DFT results

Task: estimate the DFT-r2SCAN result for cubic Ni<sub>5</sub>Be<sub>4</sub>Si<sub>4</sub> (P-43m).
Answer: bulk elastic modulus 171 GPa

Task: estimate the DFT-r2SCAN result for tetragonal KLiLaTaO<sub>5</sub> (P4/nmm).
Answer: optical permittivity ε<sub>opt</sub> 3.46, min. optical phonon freq. (Γ point) 54 1/cm, frequency of the highest optical mode at the Γ point (LO–TO splitting included) 880 1/cm, lowest IR-active phonon frequency 98 1/cm and Δn(0) 1.19

Q: What does DFT-HSE06 give for tetragonal ZnAl<sub>2</sub>SnSb<sub>4</sub> (I-42m)?
A: The calculated E<sub>gap</sub> is 0.93 eV.

Task: estimate the DFT-r2SCAN result for trigonal Na<sub>12</sub>Sr<sub>2</sub>Ca(CN<sub>2</sub>)<sub>9</sub> (P-3m1).
Answer: static dielectric constant 9.8

Task: estimate the the Bethe-Salpeter equation (on r2SCAN's bands) result for InTaF6 (R-3).
Answer: Bethe-Salpeter binding energy E<sub>b</sub> of the first singlet exciton 1.121 eV, energy of the first bright exciton relative to the lowest singlet exciton 0.000 meV, energy of the first non-dark singlet exciton relative to the lowest singlet 0.000 meV, total oscillator strength of the lowest bright exciton 0.25 per nm³, f<sub>osc</sub> (first bright exciton, optimal polarization) 0.4 per nm³ and singlet–triplet energy gap ΔE<sub>ST</sub> 987.5 meV

Task: estimate the DFT-r2SCAN result for triclinic LaSm<sub>2</sub>Th<sub>4</sub>N<sub>7</sub> (P1).
Answer: E<sub>form</sub> -1.74 eV atom⁻¹

Q: What does DFT-r2SCAN give for the (116) surface of La2MoO6 (I41/acd)?
A: The valence band maximum below the vacuum level is 6.33 eV.

Q: What does DFT-HSE06 give for hexagonal Sb<sub>3</sub>O<sub>3</sub>(BO<sub>3</sub>) (P6<sub>3</sub>/m)?
A: The magnetic moment per atom is 0.00 μB per atom.

Task: estimate the r2SCAN+rVV10 result for rhombohedral SnPTe<sub>3</sub>(10-17) surface (R-3).
Answer: surface energy γ 0.20 J m-2

Q: What does DFT-PBEsol give for cubic Hf<sub>4</sub>Pd<sub>3</sub>Se (Im-3m)?
A: The V/N is 17.8 Å3/atom.

Task: estimate the DFT-r2SCAN result for monoclinic SrPt<sub>2</sub>Ge<sub>2</sub>(001) surface (P2<sub>1</sub>/c).
Answer: work function 3.91 eV

Task: estimate the DFT-r2SCAN result for schiavinatoite (NbBO<sub>4</sub>).
Answer: shear modulus 158 GPa and modulus of elasticity in tension 399 GPa

Q: What does DFT-r2SCAN give for monoclinic GdSiBO<sub>5</sub> (P2<sub>1</sub>/c)?
A: The highest magnetic moment on any atom is 6.85 Bohr magnetons.

Task: estimate the DFT-PBEsol result for cubic Sr<sub>2</sub>Y<sub>6</sub>SbSe<sub>7</sub> (Fm-3m).
Answer: shear modulus 43 GPa and modulus of elasticity in tension 107 GPa

Task: estimate the HSE06 with spin-orbit coupling result for monoclinic Pb<sub>3</sub>BiAuS<sub>5</sub> (Cm).
Answer: HSE06 spin splitting at the conduction band minimum 259 meV, relative weight of the Rashba component in the HSE06 conduction-band-edge spin texture 49 %, single-axis share of the spin texture at the conduction band minimum in HSE06 100 %, overall uniaxial spin fraction at the conduction band minimum in HSE06 91 %, valley splitting at the valence band maximum (HSE06) 0.000 meV and HSE06+SOC band gap indirectness (E<sub>dir</sub> − E<sub>g</sub>) 0.07 eV

Q: What does PBEsol+U give for triclinic Ca<sub>10</sub>Cr<sub>4</sub>O<sub>17</sub>(PO<sub>4</sub>)<sub>2</sub> (P1)?
A: The optical permittivity ε<sub>opt</sub> is 3.91, the wavenumber of the softest optical phonon is 45 1/cm, the frequency of the highest optical mode at the Γ point (LO–TO splitting included) is 1075 1/cm and the reciprocal effective permittivity for polarons (1/ε∞ − 1/ε0) is 0.190.

Q: What does r2SCAN+rVV10 give for rhombohedral ZnIn<sub>22</sub>SnO<sub>32</sub> (R3m)?
A: The magnetic moment per atom is 0.00 μB per atom.

Q: What does DD-r2SCANH give for Be2BO2(BO3) (Ima2)?
A: The calculated E<sub>gap</sub> is 9.75 eV.

Q: What does DFT-r2SCAN give for TiRuIrAl (F-43m)?
A: The E<sub>form</sub> is -1.09 eV atom⁻¹.

Task: estimate the DFT-r2SCAN result for LiMgHf (P4/nmm).
Answer: signed spin polarisation of the current (majority +, minority −) 0.00 %, lowest intraband plasma frequency over all polarization directions 2.58 eV, largest plasma energy ħω_p along any direction 3.99 eV, resistivity–mean free path product 22.1 10⁻¹⁶ Ω m², resistivity × electron MFP, best axis 17.9 10⁻¹⁶ Ω m² and ρ × λ (worst-case axis) 41.7 10⁻¹⁶ Ω m²

Task: estimate the r2SCAN+rVV10 result for hexagonal ordered W<sub>0.5</sub>Mo<sub>0.5</sub>S<sub>2</sub>(0001) surface (P-6m2).
Answer: surface energy γ 0.19 J m-2

Task: estimate the DFT-r2SCAN result for tetragonal Zr<sub>4</sub>NbN<sub>5</sub> (I4/m).
Answer: shear modulus 155 GPa and modulus of elasticity in tension 392 GPa

Q: What does DFT-r2SCAN give for Pd6Ag2P (Fm-3m)?
A: The E<sub>form</sub> is -0.27 eV atom⁻¹.

Task: estimate the DFT-r2SCAN result for cubic NiBe<sub>3</sub> (Pm-3m).
Answer: E<sub>form</sub> -0.26 eV atom⁻¹